When KNaEuNbO5 [P4/nmm] (at 300 K) is calculated with r²SCAN, the median mean free path of heat carriers is 33 nm, the median group speed of heat-conducting phonon modes is 2.5 km/s and the median lifetime of heat-carrying phonons is 11 ps.
We ran r²SCAN on La3Al5S12 [Ia-3d] (at 600 K) and found that its median mean free path of heat carriers is 46 nm, its median group speed of heat-conducting phonon modes is 3.0 km/s and its median lifetime of heat-carrying phonons is 13 ps.